{"formula": "iron cobalt silicide FeCo3Si2", "sg": "C2/m", "case": "41% unlike-species pairs, C2/m ordering", "xc": "HSE06 hybrid DFT", "remark": "doubtful: it includes the strain energy of another functional's geometry", "total energy minus that of the C2/m configuration in which 47% of pairs are unlike [meV per atom]": 232}